Formula & System & Method & Remark & Solution energy relative to a free tantalum atom [eV] \\
\hline
additional Ta atom in organosilicate glass (SiCOH) with a 25% fraction of CH2 bridging groups & q = +2, EF = Eg/2 above the VBM, average of the lowest-energy sites of all cells & HSE06 on r²SCAN geometries & not checked against measurements; the glass is a bond-switching model & -2.01 \\